When Ta2V3B6 (Cmmm) is calculated with r2SCAN, the states at Fermi level with spin-orbit coupling is 0.33 per eV per atom and the cohesive energy with spin-orbit coupling is 6.84 eV/atom. We ran r2SCAN on La2MnPt4Sn3 (P-4m2) and found that its states at Fermi level with spin-orbit coupling is 0.50 per eV per atom. When HfTa2Mn9 (R-3m) is calculated with r2SCAN, the states at Fermi level with spin-orbit coupling is 0.64 per eV per atom and the cohesive energy with spin-orbit coupling is 4.19 eV/atom. When Ta6VPd (I4/mmm) is calculated with r2SCAN, the states at Fermi level with spin-orbit coupling is 0.75 per eV per atom.